{"formula": "FeSbTe", "sg": "P21/c", "xc": "r²SCAN+rVV10", "net spin moment [μB per atom]": 0.00}
{"formula": "CsBaBiPoO₆", "sg": "F4̄3m", "xc": "HSE06", "net spin moment [μB per atom]": 0.00}
{"formula": "TlCuRe2O8", "sg": "P-3m1", "xc": "r²SCAN+rVV10", "net spin moment [μB per atom]": 0.00}
{"formula": "LaNiZn₂", "sg": "Cmcm", "xc": "GGA-PBE", "net spin moment [μB per atom]": 0.00}
{"formula": "Cu5Rh3O8", "sg": "R-3m", "xc": "r²SCAN", "remark": "the magnetic order is undecided", "net spin moment [μB per atom]": 0.12}
{"formula": "Hf₃N₃SeCl", "sg": "R3̄m", "xc": "r²SCAN+rVV10", "net spin moment [μB per atom]": 0.00}
{"formula": "ZrCo4Au", "sg": "F-43m", "xc": "r²SCAN", "net spin moment [μB per atom]": 1.03}
{"formula": "Cs2WO4", "sg": "C2/m", "xc": "r²SCAN", "net spin moment [μB per atom]": 0.00}
{"formula": "MnGa2N3", "sg": "Cmc21", "xc": "r²SCAN", "net spin moment [μB per atom]": 0.67}
{"formula": "Mg13TlPb5", "sg": "P3m1", "xc": "r²SCAN", "net spin moment [μB per atom]": 0.00}
{"formula": "MnHfF₆", "sg": "Pmn2₁", "xc": "r²SCAN+U", "net spin moment [μB per atom]": 0.00}
{"formula": "Gd2ScB6", "sg": "P6/mmm", "xc": "GGA-PBE", "net spin moment [μB per atom]": 0.00}
{"formula": "potassium arsenite", "sg": "Pbcm", "xc": "GGA-PBE", "net spin moment [μB per atom]": 0.00}
{"formula": "NiTcF₆", "sg": "I4/m", "xc": "r²SCAN+U", "net spin moment [μB per atom]": 0.62}
{"formula": "Na2CaO2", "sg": "Pnma", "xc": "r²SCAN", "net spin moment [μB per atom]": 0.00}
{"formula": "fluorite-type AuGa₂", "xc": "r²SCAN", "net spin moment [μB per atom]": 0.00}